Calculations on the complex formed by As substituting for Si and F in an interstitial position in alpha-quartz O2Si (charge +1, spin 1/2, about C1 symmetry, nucleus: O with 2 Si at 1.60 to 1.62 Å, 4.06 Å from the atom with the most spin) with r2SCAN on HSE06 geometries yield a nuclear quadrupole coupling constant of ¹⁷O of -4.93 MHz and a spin-up minus spin-down electron count in the atom's Voronoi cell of 0.028 electrons.